First-principles data

According to HSE06, on the structure from r²SCAN+U, La₃Mo₂O₁₀ (space group No. 1) has an ε∞ of 4.40. According to DFT (r2SCAN), Na3TeF (space group Pm-3m) has a highest principal lattice thermal conductivity (LTC) at 300 K from an r2SCAN phonon BTE calculation of 1.77 W/m-K.